Computed values

| compound | symmetry | method | density of states N(E) averaged over approximately E$_{F}$ ± 0.2 eV [states/eV per atom] |
|---|---|---|---|
| tetragonal BaSrLi | I4mm | WC | 1.344 |